Calculated properties

KCuTe2Se2 in P21 was studied in r2SCAN, where its density equals 4.77 g/cm³ and its cohesive energy equals 2.84 eV/atom.
MgAu2O4 in C2/c (gap: G0W0, wavelength: 193, period: 100, width: 30, height: 150) was studied in Meep, on r2SCAN with the gap of G0W0@r2SCAN, where its wire-grid extinction ratio at 193 nm equals 31.2 dB and its wire-grid transmittance at 193 nm equals 28 %.
a (2 1 1)-oriented Lu2Sc2C3 surface in I213, No. 199 was studied in r2SCAN (remark: may be polar), where its surface energy equals 1.83 J/m².
Within r2SCANh, BaCaTaN3 in Cc, No. 9 is found to have a theoretical least direct gap of 3.45 eV, a density of 5.90 g/cm³ and an energy above competing phases of 34 meV/atom.
Within HSE06, Li2MoSiN4 in I-4 is found to have a theoretical least direct gap of 3.24 eV and a theoretical band gap with spin-orbit coupling of 3.11 eV.
TmTh2Pt2AgSn3 in Imm2, No. 44 was studied in HSE06 (remark: 4f levels left out), where its theoretical band gap equals 0.53 eV.
HfV3O9 in Cmc21, No. 36 was studied in r2SCAN+U, where its energy of formation equals -2.68 eV per atom.
Within r2SCAN+rVV10, MoSi2N4 in P63/mmc, No. 194 is found to have a net moment of 0.00 μB per atom.
Within r2SCAN, of the electrons alone, at long wavelengths, Li3MgZrNb3W4O24 in Pmm2, No. 25 is found to have a birefringence of 0.213 and a refractive index of 2.206.
BeZnP4 in P41, No. 76 was studied in r2SCANh, of the electrons alone, at long wavelengths, where its birefringence equals 0.125 and its refractive index equals 2.874.
FeNbO4 in P-421m, No. 113 was studied in r2SCANh, where its energy of formation equals -2.45 eV per atom.
a (0001)-oriented Dy2Ir3Al surface in R-3m, No. 166 was studied in r2SCAN, where its surface energy equals 1.97 J/m².
Zr2O3S in Pcca, No. 54 (temperature: 300) was studied in Boltzmann equation in PET-MAD, on a structure that the potential relaxed and DFT didn't, where its share of the lattice thermal conductivity that is tunnelling between modes at 300 K by the Boltzmann equation in a learned potential equals 21.35 %, its share of the heat-carrying phonons' scattering that is by four-phonon collisions at 300 K by the Boltzmann equation in a learned potential equals 6.5 %, its free path beyond which half of the heat is carried at 300 K by the Boltzmann equation in a learned potential equals 4.8 nm, its lattice thermal conductivity along a at 300 K by the Boltzmann equation in a learned potential equals 5.02 W/(m K), its lattice thermal conductivity along b at 300 K by the Boltzmann equation in a learned potential equals 1.96 W/(m K) and its lattice thermal conductivity along c at 300 K by the Boltzmann equation in a learned potential equals 4.57 W/(m K).
Hf3VB8 in P6/mmm, No. 191 (spin-orbit: if heavy) was studied in the Boltzmann equation for a metal (on r2SCAN's electron-phonon coupling, with PBEsol's spin-orbit correction), where its phonon-limited resistivity at 300 K equals 12.76 μΩ cm, its phonon-limited resistivity at 300 K along the best direction in r2SCAN, with any correction for spin-orbit coupling equals 10.99 μΩ cm, its ratio of the highest to the lowest resistivity by direction in r2SCAN, with any correction for spin-orbit coupling equals 1.72, its mean free path of electrons at 300 K in r2SCAN, with any correction for spin-orbit coupling equals 14.4 nm, its Drude lifetime of the electrons at 300 K in r2SCAN, with any correction for spin-orbit coupling equals 18.0 fs and its resistivity at 300 K of a square wire 8 nm wide in r2SCAN, with any correction for spin-orbit coupling equals 25.8 μΩ cm.
NiTi2O5 in C2/c was studied in r2SCAN+U, where its shear modulus equals 85 GPa and its Young's modulus equals 223 GPa.
Within r2SCAN+rVV10, Ti6W3Hg in R3m is found to have a shear modulus of 55 GPa and a Young's modulus of 150 GPa.
Within r2SCAN, a (10-12)-oriented ordered ScSe0.75S0.25 surface in P-3m1, No. 164 is found to have a surface energy of 0.98 J/m².
Within r2SCAN, zinc blende MgS is found to have an energy of formation of -1.65 eV per atom. Measurements on MgS (Fm-3m) find a formation enthalpy of -82.2 kcal/mol, or -1.78 eV/atom (marked doubtful in source).
HfZr7O16 in I-4m2 was studied in r2SCAN, where its shear modulus equals 69 GPa and its Young's modulus equals 186 GPa.
Within HSE06, ordered Rb0.5Na0.5AlBiSb3 in Pmn21, No. 31 is found to have a theoretical least direct gap of 0.71 eV.
Within r2SCAN, LiTl2CrF6 in R-3m, No. 166 (remark: the magnetic order is undecided) is found to have a net moment of 0.30 μB per atom.
a (1 1 4)-oriented alpha-HgI2 surface was studied in r2SCAN+rVV10, where its surface energy equals 0.20 J/m².
Within r2SCAN, HfTiO4 in Pca21 is found to have a shear modulus of 76 GPa and a Young's modulus of 195 GPa.
Within r2SCAN+U, with HSE06's ε∞, Bi3Fe2GaO9 in Cc, No. 9 is found to have a static permittivity of 40.7.